Q: What does HSE06@PBE give for a 2D form of MoSeS (molybdenum sulfide selenide) (space group C2/m) (2 layers)?
A: The computed direct gap Eg,dir is 2.089 eV.